* SrRhPdSi<sub>2</sub> (No. 119): r2SCAN meta-GGA V<sub>zz</sub>(Sr) -2.68 ×10²¹ V/m², Sr quadrupolar asymmetry parameter η<sub>Q</sub> 0.00, abs(C<sub>Q</sub>) for Sr 19.8 MHz, Sr NQR frequency ν<sub>NQR</sub> (highest line) 3.30 MHz, V<sub>zz</sub>(Rh) -4.24 ×10²¹ V/m², Rh quadrupolar asymmetry parameter η<sub>Q</sub> 0.00
* LaZrRh2 (P4/mmm): r2SCAN meta-GGA V<sub>zz</sub>(La) -19.0 ×10²¹ V/m², La quadrupolar asymmetry parameter η<sub>Q</sub> 0.00, abs(C<sub>Q</sub>) for La 94.9 MHz, La NQR frequency ν<sub>NQR</sub> (highest line) 20.3 MHz, V<sub>zz</sub>(Zr) 2.53 ×10²¹ V/m², Zr quadrupolar asymmetry parameter η<sub>Q</sub> 0.00
* SrMgPdZn (No. 160): r2SCAN meta-GGA V<sub>zz</sub>(Sr) -6.38 ×10²¹ V/m², Sr quadrupolar asymmetry parameter η<sub>Q</sub> 0.00, abs(C<sub>Q</sub>) for Sr 47.1 MHz, Sr NQR frequency ν<sub>NQR</sub> (highest line) 7.85 MHz, V<sub>zz</sub>(Mg) 2.78 ×10²¹ V/m², Mg quadrupolar asymmetry parameter η<sub>Q</sub> 0.00
* PtC<sub>4</sub>O<sub>2</sub>N<sub>2</sub>H<sub>10</sub>Cl<sub>2</sub> (No. 2): r²SCAN+rVV10 V<sub>zz</sub>(N) 8.36 ×10²¹ V/m², N quadrupolar asymmetry parameter η<sub>Q</sub> 0.43, abs(C<sub>Q</sub>) for N 4.13 MHz, N NQR frequency ν<sub>NQR</sub> (highest line) 3.55 MHz, V<sub>zz</sub>(O) 21.7 ×10²¹ V/m², O quadrupolar asymmetry parameter η<sub>Q</sub> 0.73
* Sr<sub>2</sub>Mg<sub>6</sub>RhIr (No. 225): r2SCAN meta-GGA V<sub>zz</sub>(Sr) 0.00 ×10²¹ V/m², V<sub>zz</sub>(Mg) -3.55 ×10²¹ V/m², Mg quadrupolar asymmetry parameter η<sub>Q</sub> 0.00, abs(C<sub>Q</sub>) for Mg 17.1 MHz, Mg NQR frequency ν<sub>NQR</sub> (highest line) 5.13 MHz, V<sub>zz</sub>(Rh) 0.00 ×10²¹ V/m²
* Tl₂TmF₅ (thallium thulium fluoride) (Immm): r2SCAN meta-GGA V<sub>zz</sub>(Tl) -0.71 ×10²¹ V/m², Tl quadrupolar asymmetry parameter η<sub>Q</sub> 0.70
* YTiP (No. 129): r2SCAN meta-GGA V<sub>zz</sub>(Y) -2.82 ×10²¹ V/m², Y quadrupolar asymmetry parameter η<sub>Q</sub> 0.00, V<sub>zz</sub>(Ti) 1.34 ×10²¹ V/m², Ti quadrupolar asymmetry parameter η<sub>Q</sub> 0.00, abs(C<sub>Q</sub>) for Ti 8.03 MHz, Ti NQR frequency ν<sub>NQR</sub> (highest line) 1.72 MHz
* RbPbCoCl<sub>5</sub> (No. 15): r²SCAN+U+rVV10 V<sub>zz</sub>(Co) -1.70 ×10²¹ V/m², Co quadrupolar asymmetry parameter η<sub>Q</sub> 0.97, abs(C<sub>Q</sub>) for Co 17.3 MHz, Co NQR frequency ν<sub>NQR</sub> (highest line) 3.32 MHz
* NaSn(HPO4)F (Pnma): r²SCAN+rVV10 V<sub>zz</sub>(F) 8.14 ×10²¹ V/m², F quadrupolar asymmetry parameter η<sub>Q</sub> 0.05
* HfGeBr<sub>6</sub> (No. 12): r²SCAN+rVV10 V<sub>zz</sub>(Hf) 3.96 ×10²¹ V/m², Hf quadrupolar asymmetry parameter η<sub>Q</sub> 0.66, abs(C<sub>Q</sub>) for Hf 322 MHz, Hf NQR frequency ν<sub>NQR</sub> (highest line) 65.9 MHz, V<sub>zz</sub>(Ge) 5.50 ×10²¹ V/m², Ge quadrupolar asymmetry parameter η<sub>Q</sub> 0.00
* Ti<sub>2</sub>TaC<sub>2</sub> (No. 15): r2SCAN meta-GGA V<sub>zz</sub>(Ta) -24.7 ×10²¹ V/m², Ta quadrupolar asymmetry parameter η<sub>Q</sub> 0.44, abs(C<sub>Q</sub>) for Ta 1893 MHz, Ta NQR frequency ν<sub>NQR</sub> (highest line) 397 MHz, V<sub>zz</sub>(C) 0.40 ×10²¹ V/m², C quadrupolar asymmetry parameter η<sub>Q</sub> 0.38
* Ba<sub>5</sub>RhSb<sub>2</sub> (No. 55): r²SCAN+rVV10 V<sub>zz</sub>(Rh) -12.6 ×10²¹ V/m², Rh quadrupolar asymmetry parameter η<sub>Q</sub> 0.04, V<sub>zz</sub>(Sb) 4.89 ×10²¹ V/m², Sb quadrupolar asymmetry parameter η<sub>Q</sub> 0.09, abs(C<sub>Q</sub>) for Sb 64.2 MHz, Sb NQR frequency ν<sub>NQR</sub> (highest line) 19.2 MHz
* Mg<sub>14</sub>CoFeO<sub>16</sub> (No. 123): r²SCAN+U V<sub>zz</sub>(Co) 10.8 ×10²¹ V/m², Co quadrupolar asymmetry parameter η<sub>Q</sub> 0.07, abs(C<sub>Q</sub>) for Co 109 MHz, Co NQR frequency ν<sub>NQR</sub> (highest line) 23.4 MHz, V<sub>zz</sub>(Fe) 18.9 ×10²¹ V/m², Fe quadrupolar asymmetry parameter η<sub>Q</sub> 0.00
* Pd2PtZn4 (Cmmm): r2SCAN meta-GGA V<sub>zz</sub>(Pd) -2.52 ×10²¹ V/m², Pd quadrupolar asymmetry parameter η<sub>Q</sub> 0.61, abs(C<sub>Q</sub>) for Pd 40.2 MHz, Pd NQR frequency ν<sub>NQR</sub> (highest line) 11.4 MHz
* C<sub>14</sub>H<sub>14</sub>IN<sub>3</sub>O<sub>2</sub> (No. 2): r²SCAN+rVV10 V<sub>zz</sub>(I) 130 ×10²¹ V/m², I quadrupolar asymmetry parameter η<sub>Q</sub> 0.06, abs(C<sub>Q</sub>) for I 2156 MHz, I NQR frequency ν<sub>NQR</sub> (highest line) 646 MHz
* AcMg<sub>4</sub>In<sub>2</sub> (No. 166): r2SCAN meta-GGA V<sub>zz</sub>(Ac) -2.33 ×10²¹ V/m², Ac quadrupolar asymmetry parameter η<sub>Q</sub> 0.00, V<sub>zz</sub>(In) 3.53 ×10²¹ V/m², In quadrupolar asymmetry parameter η<sub>Q</sub> 0.00, abs(C<sub>Q</sub>) for In 65.8 MHz, In NQR frequency ν<sub>NQR</sub> (highest line) 11.0 MHz
* Ra<sub>2</sub>CmSbO<sub>6</sub> (No. 225): r2SCAN meta-GGA V<sub>zz</sub>(Ra) 0.00 ×10²¹ V/m², V<sub>zz</sub>(Sb) 0.011 ×10²¹ V/m², Sb quadrupolar asymmetry parameter η<sub>Q</sub> 0.01, abs(C<sub>Q</sub>) for Sb 0.143 MHz, Sb NQR frequency ν<sub>NQR</sub> (highest line) 0.043 MHz, V<sub>zz</sub>(O) 7.12 ×10²¹ V/m²
* Cu<sub>2</sub>PtGa (No. 59): r2SCAN meta-GGA V<sub>zz</sub>(Cu) -1.42 ×10²¹ V/m², Cu quadrupolar asymmetry parameter η<sub>Q</sub> 0.75, abs(C<sub>Q</sub>) for Cu 7.54 MHz, Cu NQR frequency ν<sub>NQR</sub> (highest line) 4.11 MHz, V<sub>zz</sub>(Ga) 3.02 ×10²¹ V/m², Ga quadrupolar asymmetry parameter η<sub>Q</sub> 0.14
* Ca<sub>2</sub>Ni<sub>2</sub>Zn (No. 15): r2SCAN meta-GGA V<sub>zz</sub>(Ca) 3.17 ×10²¹ V/m², Ca quadrupolar asymmetry parameter η<sub>Q</sub> 0.59, abs(C<sub>Q</sub>) for Ca 3.13 MHz, Ca NQR frequency ν<sub>NQR</sub> (highest line) 0.646 MHz, V<sub>zz</sub>(Ni) -3.31 ×10²¹ V/m², Ni quadrupolar asymmetry parameter η<sub>Q</sub> 0.59
* LaCdNpO<sub>6</sub> (No. 163): r2SCAN meta-GGA V<sub>zz</sub>(Np) -1.19 ×10²¹ V/m², Np quadrupolar asymmetry parameter η<sub>Q</sub> 0.00, V<sub>zz</sub>(O) -3.09 ×10²¹ V/m², O quadrupolar asymmetry parameter η<sub>Q</sub> 0.66, abs(C<sub>Q</sub>) for O 1.91 MHz, O NQR frequency ν<sub>NQR</sub> (highest line) 0.535 MHz
* Ba5GeO4Br6 (C2/c): r²SCAN+rVV10 V<sub>zz</sub>(Ge) -3.83 ×10²¹ V/m², Ge quadrupolar asymmetry parameter η<sub>Q</sub> 0.09, abs(C<sub>Q</sub>) for Ge 18.2 MHz, Ge NQR frequency ν<sub>NQR</sub> (highest line) 3.03 MHz
* Ta<sub>2</sub>Cr<sub>4</sub>Zn<sub>3</sub>C<sub>3</sub> (No. 15): r2SCAN meta-GGA V<sub>zz</sub>(Ta) 5.53 ×10²¹ V/m², Ta quadrupolar asymmetry parameter η<sub>Q</sub> 0.15, abs(C<sub>Q</sub>) for Ta 424 MHz, Ta NQR frequency ν<sub>NQR</sub> (highest line) 90.6 MHz
* cubic Ba<sub>2</sub>BiSbO<sub>6</sub>: r2SCAN meta-GGA V<sub>zz</sub>(Ba) 0.00 ×10²¹ V/m², V<sub>zz</sub>(Bi) 0.00 ×10²¹ V/m², V<sub>zz</sub>(Sb) 0.00 ×10²¹ V/m², V<sub>zz</sub>(O) 8.85 ×10²¹ V/m², O quadrupolar asymmetry parameter η<sub>Q</sub> 0.00, abs(C<sub>Q</sub>) for O 5.48 MHz
* Ag<sub>6</sub>InAl<sub>2</sub> (No. 15): r2SCAN meta-GGA V<sub>zz</sub>(In) 3.07 ×10²¹ V/m², In quadrupolar asymmetry parameter η<sub>Q</sub> 0.46, abs(C<sub>Q</sub>) for In 57.4 MHz, In NQR frequency ν<sub>NQR</sub> (highest line) 9.39 MHz, V<sub>zz</sub>(Al) 0.48 ×10²¹ V/m², Al quadrupolar asymmetry parameter η<sub>Q</sub> 0.64